{"formula": "wurtzite Zn0.67Mg0.33O with Sr on 8.33% of the cation sites", "case": "stress-free, one quasi-random Zn28Mg16Sr4O48 cell", "xc": "r²SCAN", "remark": "not checked against measurements", "electromechanical coupling kt² [%]": 14.6}
{"formula": "wurtzite GaN alloyed with Y at 33.3% of the cation sites", "case": "(0001) film at 0% biaxial strain, one quasi-random Ga32Y16N48 cell", "xc": "LDA", "remark": "not checked against measurements", "electromechanical coupling kt² [%]": 11.9}
{"formula": "wurtzite-structure AlN containing 16.7 at.% magnesium and 16.7 at.% hafnium relative to total cations", "case": "stress-free, one quasi-random Al32Mg8Hf8N48 cell", "xc": "LDA", "remark": "the same calculation in r2SCAN+rVV10 missed its lab check", "electromechanical coupling kt² [%]": 21.6}
{"formula": "wurtzite AlN alloyed with La at 33.3% of the cation sites", "case": "(0001) film at -3% biaxial strain, one quasi-random Al32La16N48 cell", "xc": "r²SCAN", "remark": "the same calculation in r2SCAN+rVV10 missed its lab check; functionals disagree widely", "electromechanical coupling kt² [%]": 0.0}